Task: estimate the DFT (r2SCAN) result for MgHg3SSe2Te (space group Cm) (ε_biax = -1.2% in the (100) plane).
Answer: volume 29 Å³/atom

Q: What does PET-MAD-S 1.6 (machine-learned potential) give for Rb2K2Ag2AsP (space group Pm)?
A: The volume is 30 Å³/atom.

Task: estimate the MACE-MPA-0 (machine-learned potential) result for NbVTa2 (space group Fm-3m).
Answer: volume 17 Å³/atom

Task: estimate the hybrid DFT (HSE06) result for Ba2Ga4Te3Se5 (space group Pm).
Answer: volume 32 Å³/atom